Within LDA, hexagonal Co₄GeBi (space group P6̄m2) is found to have a density of states within about 0.2 eV of the Fermi level of 1.213 states/eV per atom, a spin polarisation near the Fermi level of -21.38 % and a largest spin moment on one atom of 0.509 μB.
Within GGA-PBEsol, cubic SrRh₂ (space group Fd3̄m) is found to have a volume of 18.5 Å³/atom.
Within GGA-PBE, orthorhombic Ge₂InSb₃Se₈ (space group C222) (with the lattice vectors of Ge₂BiSb₃Se₈) is found to have a density of states within about 0.4 eV of the Fermi level of 0.314 states/eV per atom.
Within GGA-PBEsol, TiSiN2O (space group Cc) is found to have a formation energy of -1.76 eV/atom.
Within r²SCAN, rhombohedral HfVCN (space group R3m) is found to have a density of states within about 0.2 eV of the Fermi level of 0.441 states/eV per atom and a mean Fermi velocity of 4.080 10⁵ m/s.
rhombohedral TaCoAl₁₀ (space group R3̄) was studied in GGA-PBE, where its density of states within about 0.4 eV of the Fermi level equals 0.353 states/eV per atom.
tetragonal K₃BaSe₂Cl (space group P4/mmm) was studied in B3LYP, where its calculated smallest direct gap equals 2.110 eV.
Within r²SCAN+D3(BJ)-ATM, rhombohedral Nb₄TiCN₄ (space group R3m) (P = 7.5 GPa) is found to have a density of states within about 0.2 eV of the Fermi level of 0.410 states/eV per atom.
NbSi (space group Cmmm) was studied in GGA-PBE, where its density of states within about 0.2 eV of the Fermi level equals 0.522 states/eV per atom and its mean Fermi velocity equals 7.175 10⁵ m/s.
Within GGA-PBEsol, cubic BaSrHfTiO₆ (space group F4̄3m) (-1.6% (001) biaxial strain) is found to have a density of 7.053 g/cm³, a mean distance to the nearest neighbour of 2.130 Å, a shortest distance from Sr to its first shell of neighbours of 2.811 Å, a longest distance from Sr to its first shell of neighbours of 2.848 Å and a strain normal to the (001) plane of 0.947 %.
Within GGA-PBEsol, orthorhombic NaSi₂N₃ (space group Cmc2₁) is found to have a lowest optical phonon at the zone centre (negative if imaginary) of 196.2 cm⁻¹, a mean electronic relative permittivity of 4.205 and a long-wavelength refractive index (mean over directions) of 2.051.
A sheet of TiF3 (+1% biaxial strain in its plane) was studied in WC, where its density of states within about 0.2 eV of the Fermi level equals 0.991 states/eV per atom, its spin polarisation near the Fermi level equals 100 % and its largest spin moment on one atom equals 0.730 μB.